Computed values

When the (010) surface of In3Al2P3Sb2 (space group Cm) (4.2 Å film) is calculated with PBEsol+D3(BJ), the CBM depth below vacuum is 3.48 eV.

We ran DFT (r2SCAN) on ordered Ba₀.₅Sr₀.₁₂₅Ca₀.₃₇₅Te (space group R-3m, No. 166) and found that its ΔHf is -2.01 eV atom⁻¹.